Formula; Symmetry; Case; Theory; Remark; Result; measured
orthorhombic Li₄Mn₂P₃; No. 44; -; DFT (r2SCAN); -; ΔH_f -0.70 eV/atom; -
monoclinic Cu₂S₃Si; No. 9; spin-restricted; DFT (r2SCAN); -; "G-modulus 39 GPa; tensile modulus 103 GPa"; -
FeRuF6; P-1; -; PBE+U; -; crystal density 3.98 g cm⁻³; -
triclinic InPO₄·H₂O; No. 2; -; DFT-PBE; -; calculated band gap 3.35 eV; -
orthorhombic Al₃F₁₃K₂Tl₂; No. 55; -; a learned potential, on a structure that the potential relaxed and DFT didn't; -; "mean atomic volume of the structure optimised with a machine-learned potential and not with DFT 14.18 Å³ per atom; MLIP formation energy (MLIP-relaxed structure, no DFT relaxation) -3.348 eV/atom; energy relative to competing phases from a machine-learning potential, on a geometry optimized with the potential but not with DFT 21 meV per atom"; -
tetragonal Br₆Cs₂LaNa; No. 87; -; HSEsol; -; "calculated lowest direct bandgap 5.66 eV; crystal density 4.01 g cm⁻³"; Br6Cs2LaNa (phase not stated): density = 3.9 g/cm³ (Ce-doped)
monoclinic CoH₄O₄Zn; No. 8; -; r2SCAN+rVV10; -; "maximum local magnetic moment 2.52 Bohr magnetons; magnetization 0.00 T; min(E_non-FM) − E_FM -17 meV per magnetic atom"; -
rhombohedral Er₂NiSb₂; No. 160; -; DFT (r2SCAN); the crystal is unstable; exothermicity of the O₂ uptake reaction 10.09 eV per molecule; -
trigonal PS₃V; No. 162; -; r2SCAN+rVV10; -; "maximum local magnetic moment 2.23 Bohr magnetons; magnetization 0.00 T; min(E_non-FM) − E_FM -284 meV per magnetic atom"; -
tetragonal Cu₄S₄Ti; No. 121; spin-restricted; DFT (r2SCAN); -; average volume per atom 17.2 Å³ per atom; -
tetragonal F₅MnRb₂; No. 123; -; r2SCAN+rVV10; -; net magnetization 0.00 μB per atom; -
Ti2In; P-3m1; -; DFT (r2SCAN); -; "G-modulus 54 GPa; tensile modulus 139 GPa"; -
rhombohedral Ba₂InRu₃; No. 166; -; DFT (r2SCAN); -; "crystal density 8.63 g cm⁻³; crystal binding energy relative to isolated atoms 3.96 eV/atom; density of states at the Fermi level 0.671 per eV per atom"; -
hexagonal AsMn; No. 191; -; DFT (r2SCAN); -; "crystal density 6.18 g cm⁻³; decomposition energy ΔE_d (compound minus competing phases) 275 meV per atom; crystal binding energy relative to isolated atoms 3.22 eV/atom; density of states at the Fermi level 0.42 per eV per atom"; AsMn (P63/mmc): density = 6.3 g/cm³
elpasolite AlF₆K₂Li; -; -; r2SCAN+rVV10; -; "crystal density 3.21 g cm⁻³; decomposition energy ΔE_d (compound minus competing phases) -40 meV per atom; crystal binding energy relative to isolated atoms 4.79 eV/atom"; AlF6K2Li (high-temperature form, P3m1): density = 2.996 g/cm³ (single crystal, directly measured density)
Nb2RuB2; P4/mnc; -; DFT (r2SCAN); -; average volume per atom 11.8 Å³ per atom; -
Ti3Ni3SiP2; P-62m; -; DFT (r2SCAN); -; "crystal density 6.05 g cm⁻³; crystal binding energy relative to isolated atoms 5.42 eV/atom; density of states at the Fermi level 0.65 per eV per atom"; -
ZnVCl4; Pmc21; -; r2SCAN+U; -; net magnetization 0.00 μB per atom; -
cubic F₆YbZr; No. 225; -; DFT (r2SCAN); -; total (electronic + ionic) dielectric constant 9.7; -
Zr5CSb3; P63/mcm; -; DFT (r2SCAN); -; net magnetization 0.00 μB per atom; -
monoclinic Mo₃O₉Rb; No. 12; -; r2SCAN+rVV10; -; incompressibility 52 GPa; -
triclinic B₃F₁₁Na₂; No. 1; -; DFT (r2SCAN); -; ΔH_f -3.11 eV/atom; -
CuSe2Cl; P21/c; -; r2SCAN+rVV10; -; net magnetization 0.00 μB per atom; -
TlBiHf2O6; Pmc21; -; hybrid DFT (HSE06); -; calculated band gap 3.59 eV; -